LaRu in Pm-3m; HSEsol+SOC; bulk modulus K: 107 GPa
WCu5 in Cmmm; GGA-PBEsol; bulk modulus K: 193 GPa
Ag2MgS4Si in #82; r²SCAN; bulk modulus K: 63 GPa
Zr5TiZn2In4 in I4/mmm; PET-OMat-S (machine-learned potential); bulk modulus K: 92 GPa
CoNi7 in Fm-3m; GGA-PBEsol; bulk modulus K: 234 GPa
MgZr2Cu in P4mm; GGA-PBEsol; bulk modulus K: 77 GPa
Ba-Ca-Zn-Cd compound BaCaZn2Cd2 in #164; GGA-PBEsol; bulk modulus K: 37 GPa
Hf2Zr2As in P-3m1; SevenNet-l3i5 (machine-learned potential); bulk modulus K: 107 GPa
barium tin lead germanide (Ba6SnPb2Ge3) in #5; GGA-PBEsol; bulk modulus K: 31 GPa
AlCGaLaMn2 in #99; HSE (remark: doubtful); bulk modulus K: 91 GPa
Ca2OSc2Si2 in #139; SevenNet-l3i5 (machine-learned potential); bulk modulus K: 71 GPa
AsGeNa in #186; PET-OMAD-S (machine-learned potential); bulk modulus K: 35 GPa
Al-In compound Al2In in #12; PET-OMat-S (machine-learned potential); bulk modulus K: 47 GPa
indium aluminum gallium antimonide (In3Al2GaSb6) in #12; r²SCAN; bulk modulus K: 59 GPa
cesium rubidium sulfide (Cs3RbS2) in #115; PET-OMat-S (machine-learned potential); bulk modulus K: 14 GPa
CHfN3Zr3 in #221; GGA-PBEsol; bulk modulus K: 267 GPa
Fe-Rh-Al compound FeRh3Al2 in #123; HSE; bulk modulus K: 216 GPa
Al2AsBi3In2 in #156; PET-MAD-S 1.6+D3(BJ) (machine-learned potential); bulk modulus K: 46 GPa
Ca-Cu-In compound CaCu2In in #123; vdW-DF-cx; bulk modulus K: 65 GPa
HfCu2Zn in P4/mmm; PET-MAD-S 1.6 (machine-learned potential); bulk modulus K: 121 GPa
CCaCsFO3 in #187; SevenNet-0 (machine-learned potential); bulk modulus K: 47 GPa
Al2SiS in I-42d; PET-OMAD-S (machine-learned potential); bulk modulus K: 66 GPa
As2B3Sb in #156; PET-OMAD-S (machine-learned potential); bulk modulus K: 120 GPa
calcium platinum indium nitride (Ca2PtInN) in #123; HSE; bulk modulus K: 76 GPa